First-principles data

CsRbIn2Br4 (C2), C2 order with 67% unlike pairs by GGA-PBEsol => total energy with respect to the C2 configuration with 100% unlike-atom pairs -2.535 meV atom⁻¹
In2AlGaS4 (C2), C2 order with 33% unlike pairs by MS-B86bl (remark: doubtful: it includes the strain energy of another functional's geometry) => total energy with respect to the C2 configuration with 100% unlike-atom pairs -0.974 meV atom⁻¹
LaYSi2O7 (C2/m, no. 12), C2-type order, 67% pairs of dissimilar atoms by GGA-PBEsol => total energy with respect to the C2 configuration with 100% unlike-atom pairs 1.204 meV atom⁻¹
AgAlSiTe2Se2 (P1, no. 1) by DFT-LDA (remark: doubtful: it includes the strain energy of another functional's geometry) => total energy with respect to the C2 configuration with 100% unlike-atom pairs 16.78 meV atom⁻¹
K2AlGaSe4 (P1) by AM05 (remark: doubtful: it includes the strain energy of another functional's geometry) => total energy with respect to the C2 configuration with 100% unlike-atom pairs -0.393 meV atom⁻¹